Computed values

## PaUSb4 (P4mm)
r2SCAN+rVV10 results
shortest Sb–Sb distance: 3.05 Å
closest Pa–Sb contact distance: 3.14 Å
closest U–Sb contact distance: 3.15 Å

## Ca2YbTe3 (P-3m1)
r2SCAN+rVV10 results
closest Yb–Te contact distance: 3.14 Å
closest Ca–Te contact distance: 3.16 Å

## AgZnAl4 (C2/m)
r2SCAN results
closest Zn–Al contact distance: 2.76 Å
closest Ag–Al contact distance: 2.79 Å

## Ti2FePtSb2 (I-42d)
r2SCAN results
closest Fe–Sb contact distance: 2.55 Å
closest Ti–Fe contact distance: 2.57 Å
closest Ti–Pt contact distance: 2.66 Å